Simulation summary

Formula, Space group, System, Method, Remark, Result
"Pca21-phase ZrO2 with Si on 6.25% of cation sites, the Si dopants taking adjacent cation planes normal to the polar phase's c axis in succession", -, "fully relaxed (zero stress), Zr30Si2O64 supercell, single ferroelectric domain, Voigt axes 1 ∥ long lattice vector and 3 ∥ P counted from fluorite", HSE06 hybrid DFT, not checked against measurements, elastic constant C11 247 GPa; elastic constant C22 373 GPa; elastic constant C33 357 GPa; elastic constant C23 122 GPa; elastic constant C13 65 GPa; elastic constant C12 101 GPa
a-SiO2 (4.1 OH/nm²), -, "reaction O-H* + HfCp2Cl2 → O-Hf(C5H5)Cl2* + CpH (HfCp2Cl2 = dichlorobis(cyclopentadienyl)hafnium), in-plane cell area 1.45 nm², pressure of the gas 10 Pa", transition-state theory on r²SCAN+rVV10, this method missed its lab check on sticking probabilities; a higher saddle may lie on the way; one patch of a glass that a learned potential made; the adsorbed and transition states count from slightly different forms of the surface; the slab has a lower form; with estimated vibrations, log10 of the prefactor of the reaction from the adsorbed state in s⁻¹ (250 °C) 11.3; log10 of the rate constant of the reaction from the adsorbed state in s⁻¹ (250 °C) -0.8
N-for-O substitution in the TiN(001)/a-SiO2/TiN(001) stack (excess O: 1.7 nm⁻²), -, "interface 1, 1.9 Å from the electrode's outermost plane, site bonded to 2 Si and 1 Ti, 8.6×10¹³ /cm²", r2SCAN meta-GGA, one site in one model; only its sign was checked against measurements, shift of the electron barrier (positive if the effective work function rises) 0.22 eV
β-Si3N4(0001) with 6.0 surface NH2 and 6.0 surface NH species per square nanometre, -, "reaction N-MoF5* + NH3 → N-MoF4(NH2)* + HF (co-reactant's ligand exchange; following N-H* + MoF6 → N-MoF5* + HF; the grafted Mo is bonded to one N of the surface; one surface proton has also moved), cell cross-section 1.50 nm² parallel to the surface", r²SCAN+rVV10, -, zero-point correction to the adsorption energy before reaction 0.08 eV; zero-point correction to the reaction energy (from the separated reactants to the separated products) -0.01 eV
HfZrO4, P21, "Si on O's site, an ordered alloy, on the 2a site with 2 Zr + 1 Hf + 1 O neighbours at a mean 2.21 Å", DD-RSH-CAM, an unsure finite-size correction, transition level above valence band (+6/+2) 4.34 eV; transition level below conduction band (+6/+2) 2.40 eV
C, Fd-3m, "Zn on C's site, in its lowest form at each charge", r2SCAN meta-GGA, the spin is unsure, transition level above valence band (0/-1) 1.55 eV; pressure coefficient of the transition level's height above the valence band (0/-1) 1 meV/GPa; pressure coefficient of the transition level's depth below the conduction band (0/-1) 4 meV/GPa
InGaZnO4 in the amorphous phase, -, "Ga atom (with a share of the trapped electrons; neighbours O at 1.89 and 1.95 Å; H at 1.62 Å; nearest metal In at 2.61 Å; 1.59 Å from the defect) at an O vacancy holding one H (charge -1; as H on metal; the missing O was bonded to 1 In, 1 Ga and 1 Zn; nearest metals In at 1.5 Å, Ga at 1.6 Å, Ga at 2.6 Å, Ga at 3.5 Å and Ga at 3.6 Å)", r2SCAN meta-GGA, "a learned potential made the glass; the structure isn't a minimum in HSE06; metals trap two of the electrons, and in HSE06 such forms are almost never as stable as charge +1", gain of s electrons in the atom's sphere (relative to the same atom without the defect) 0.14
c-boron nitride, -, "point defect As_B, q = +1, spin S = 1/2", r²SCAN + T-matrix, not checked against measurements; the defect's scattering is probably a little low; a weak resonance can come from the cell's size; leaves out scattering by the defect's spin or reorientation, resonant phonon-scattering frequency 7.7 THz
"W(110), with half a layer of O in threefold hollows (2×1)", -, "etch step HBr(g) → Br (on 3 W) + H (on 1 O) (HBr splitting its H-Br bond, starting over W and O), simulation cell with a 1.13 nm² cross-section parallel to the surface", RPBE//r²SCAN+rVV10, not checked against measurements, adsorption energy before reaction (negative if bound) 0.15 eV; reaction energy (from the separated reactants to the product) -0.44 eV
gas-phase reaction CuCl(SMe2) → CuCl + Me2S, -, -, a collision-limit estimate on ωB97M(2)//PBE0-D3(BJ), not checked against measurements, log10 of an upper bound on the high-pressure rate constant in s⁻¹ (200 °C) -3.7; log10 of an upper bound on the high-pressure rate constant in s⁻¹ (300 °C) -0.1; log10 of an upper bound on the high-pressure rate constant in s⁻¹ (400 °C) 2.5
Al2O3/Al0.25Ga0.75N(0001) interface, -, O atom (bonded to 2 Al at 1.70 to 1.73 Å with an angle of 133°; 1.5 Å from the defect's centre; 4.9 Å into the amorphous Al2O3 from the interface at the Ga face (0001) of Al0.25Ga0.75N) at an O vacancy (charge +1; spin moment 1 μB; 4.8 Å into the amorphous Al2O3 from the interface at the Ga face (0001) of Al0.25Ga0.75N) in a stack, PBEsol ΔSCF on HSE06 geometries, atoms' shifts narrowly missed their lab check; one small model of the interface; the glass has partly ordered; the mean of any spin-split line; atoms move off their sites, core-level O 1s binding-energy shift (relative to the mean line inside the amorphous Al2O3 without the defect) -0.64 eV
the reaction Al(C2H5)* + H* → Al* + C2H6* on Al-terminated γ-TiAl(110), -, -, optB88-vdW//rev-vdW-DF2, the same calculation in rev-vdW-DF2 missed its lab check, activation barrier from the separately adsorbed reactants 2.17 eV
bare Cu(100) substrate, -, "ordered monolayer of the phosphonic acid C4H11O3P (R-PO(OH)2 → RPO3* + H2, R = butyl)", optB88-vdW on rev-vdW-DF2 geometries, this kind of calculation missed its lab check, "packing density with the lowest energy per molecule (out of 3.94, 4.51 and 5.26) 3.94 molecules/nm²"
complexation equilibrium [Zn(H2O)6]²⁺ + C4H5NO4²⁻ ⇌ [Zn(C4H5NO4)(H2O)3] + 3 H2O in water, -, "ligand, in any protonation state: L-aspartate", ωB97M-V/SMD//B3LYP-D4 with no outer waters, this method missed its lab check; the method's mean absolute error on like measurements is 8.1 log units, log10 of the binding constant at 25 °C 19.0; standard Gibbs energy of reaction at 25 °C -108.7 kJ/mol
Mg + Ca system (two neutral atoms in free space), -, "lowest state found, head-on (180° c.m. scattering), c.m. energies", scalar-relativistic LDA, not checked against measurements, distance of closest approach (at 1000 eV) 0.4165 Å; distance of closest approach (at 3000 eV) 0.255 Å
(100) facet of δ-ZnCl2, -, "reaction Zn* + pyridine(g) → Zn(py)* (py = pyridine) at a top Zn atom (originally bonded to 4 Cl), simulation cell with a 1.82 nm² cross-section parallel to the surface", rev-vdW-DF2//r²SCAN+rVV10, not checked against measurements, reaction energy of the ligand's uptake -0.79 eV
C40 NbSi2(0001) / 4 atomic planes of hcp Ru(0001) / C40 NbSi2(0001) junction, -, "listed bottom to top, 1:3:1 surface-cell match, strain ≤ 1.6%, close-packed rows parallel", PBEsol + Landauer transport, the same calculation in r2SCAN missed its lab check on sharp joins of pure metals; an idealized interface, specific resistance 5.23 fΩ m²; mean electron reflection probability 65.2 %; Landauer conductance per area 0.1246 ×10¹⁵ S/m²
gaseous Bi(NH2)3, -, name: triamidobismuth, binary-encounter-Bethe (BEB) theory on Hartree-Fock orbitals with an ωB97M-V threshold, not checked against measurements, total electron-impact ionization cross section at 70 eV 12.2 Å²; total electron-impact ionization cross section at 100 eV 11.8 Å²; total electron-impact ionization cross section at 200 eV 9.30 Å²; total electron-impact ionization cross section at 500 eV 5.42 Å²; total electron-impact ionization cross section at 1000 eV 3.27 Å²
gas-phase dissociative electron attachment e⁻ + InCpMe → InMe + Cp⁻, -, -, CCSD(T)//ωB97X-D3(BJ), not checked against measurements, thermochemical threshold energy at 0 K -0.62 eV
Ru(0001) bearing 1.0 terrace F per nm², -, "etch step *RuO2F + *F → RuO2F2(g) (the Ru is an adatom, and takes F from the terrace), simulation cell with a 1.01 nm² cross-section parallel to the surface", RPBE//r²SCAN+rVV10, not checked against measurements; a structure isn't fully relaxed; its electronic state is in doubt, "reaction energy (to the adsorbed products, before desorption) 0.16 eV; desorption energy of the gaseous product 3.08 eV"
gas-phase silylation Rh(acac)(cod) + SiH4 → Rh(SiH3)(cod) + Hacac, -, "Hacac: acetylacetone (enol), acac: acetylacetonate, cod: 1,5-cyclooctadiene", r²SCAN-D4//ωB97X-D3(BJ), not checked against measurements, "transition-state enthalpy at 298 K (relative to the separated reactants, singlet path, step 1 of 2) 19.7 kJ/mol"
bare Ir(111), -, "Mo atom (in Cl3MoO; bonded to O and 3 Cl, and to 2 Ir of the surface) of reacted MoOCl4 (split into Cl3MoO (on Ir) and Cl (on Ir)), coverage 0.98 per nm²", r²SCAN ΔSCF on r²SCAN+rVV10 geometries, "its lab check passed, but had no case like this; its calibration, in a metal, may not carry over; other products may be lower; less sure for a transition metal in a compound", "core-level Mo 3d5/2 binding energy (from the Fermi level, calibrated to one measured line) 229.34 eV"
"Si-N bond breaking by H2O (H3PO4-assisted, aqueous, Si3N4 cluster model Si(NH2)3-NHSiF3)", -, "3 extra explicit H2O, [etchant] = 1 M, associative pathway", r²SCAN-D4/SMD//B3LYP-D4, "this method missed its lab check; the change with temperature is unreliable; probably overstates the barrier, as another protonated group would leave first; ωB97M-V's Si-N barriers are far below those from measured etch rates", "log10 of the Eyring rate per bond in s⁻¹ (80 °C, 1 mol/L of etchant) -4.0; log10 of the Eyring rate per bond in s⁻¹ (160 °C, 1 mol/L of etchant) -0.7"
"Si(111), each top Si atom capped by one Cl, after adsorption of 3.5 Cl nm⁻²", -, "removal of one surface atom as SiCl2(g), simulation cell with a 1.15 nm² cross-section parallel to the surface", HSE06//r²SCAN+rVV10, "not checked against measurements; a rebuilt layer, which a real surface needn't reach; an upper bound", "removal energy (at the easiest site found, with any ligands taken from the surface) 1.39 eV"
TMA on the clean Rh(111) surface, -, "non-dissociative adsorption, θ = 1.01 nm⁻²", r²SCAN+rVV10, -, deformation energy of the surface 0.35 eV; deformation energy of the adsorbate 3.35 eV; interaction energy of the deformed adsorbate and surface -6.31 eV; nonlocal dispersion term of the adsorption energy -0.58 eV
PH3 adsorbed on bare RuAl(110), -, "coverage 1.00 per nm², intact", RPBE, "at best metastable, as a reacted form is lower in r2SCAN+rVV10", shortest bond from adsorbate P to surface Ru 2.31 Å
[Cd(C6H5N3)(H2O)5]2+ = [Cd(C6H4N3)(H2O)5]+ + H+ (aqueous), -, "ligand, in any protonation state: benzotriazole", ωB97M-V/SMD//B3LYP-D4 with no outer waters and a literature proton hydration energy, this method missed its lab check; the method's mean absolute error on like measurements is 4.1 log units, pKa at 25 °C 3.6; standard Gibbs energy of reaction at 25 °C 20.7 kJ/mol
gaseous NbI5, -, name: niobium pentaiodide, ωB97X-D3(BJ), -, shortest Nb-I distance (center to ligand) 2.599 Å; longest Nb-I distance (center to ligand) 2.641 Å; smallest I-Nb-I angle 90 degrees; largest I-Nb-I angle 180 degrees
monoclinic hafnium(IV) oxide, -, "point defect N_i, lowest formation energy configuration for each q", r2SCAN meta-GGA, not checked against measurements, transition level above valence band (+2/+1) 1.17 eV; pressure coefficient of the transition level's height above the valence band (+2/+1) -11 meV/GPa; pressure coefficient of the transition level's depth below the conduction band (+2/+1) 16 meV/GPa
"AlN(10-10) with coadsorbed NH2 and H, one on each first-layer Al and N atom, respectively", -, "surface N atom (bonded to 2 H and Al, and to Hf of the adsorbate; 0.1 Å above the adsorbate-free surface's top heavy atom) beside the adsorbed product of the step N-H* + HfCl4 → N-HfCl3* + HCl, θ = 1.08 nm⁻²", HSE06 ΔSCF on r²SCAN+rVV10 geometries, "its lab check passed, but had no case like this; the product may have lower forms", "core-level N 1s binding energy (from the vacuum level of the adsorbate-free surface, calibrated to one measured line) 402.95 eV; core-level N 1s binding-energy shift (relative to the substrate's own line) 2.01 eV"
gas-phase reaction MgCp(NMe2) → MgCp + NMe2, -, -, ωB97M(2)//PBE0-D3(BJ), not checked against measurements, bond dissociation enthalpy at 298 K 274.9 kJ/mol
pristine (100) surface of TiN, -, "dicarbonyl(methylcyclopentadienyl)(nitrosyl)molybdenum adsorbed on a full inhibitor layer of bis(dimethylamino)dimethylsilane (bound by SiMe2(NMe2)2 → SiC4H12N* + C2H6N*; 1.1 per nm²), less one molecule per cell,, cell footprint 1.78 nm²", transition-state theory on optB88-vdW//r²SCAN+rVV10, not checked against measurements; its electronic state is in doubt; with estimated vibrations, Arrhenius activation energy of molecular desorption (250 °C) 2.80 eV; log10 of the rate constant of molecular desorption in s⁻¹ (150 °C) -12.8; log10 of the rate constant of molecular desorption in s⁻¹ (250 °C) -6.4; log10 of the rate constant of molecular desorption in s⁻¹ (350 °C) -2.1